Calculated properties

compound & space group & method & shear modulus [GPa] & Young's modulus [GPa] & Poisson ratio & density [g/cm³] & hydrostatic bulk modulus [GPa] & universal anisotropy index \\
\hline
ordered Zr$_{0.8}$Ti$_{0.2}$Ru & P4/mmm & r²SCAN & 90.4 & 235 & 0.30 & 9.11 & 198 & 0.47 \\
CuScS$_{2}$ & P2/m & r²SCAN & 42.6 & 109 & 0.27 & 3.95 & 78.7 & 0.48 \\
Hf$_{3}$Zr$_{3}$CoAl$_{2}$ & P$\bar{6}$2m & r²SCAN & 62.9 & 160 & 0.27 & 8.57 & 115 & 0.01 \\
CaLaO(BO$_{3}$) & Pnma & r²SCAN & 38.9 & 104 & 0.33 & 4.18 & 101 & 0.50 \\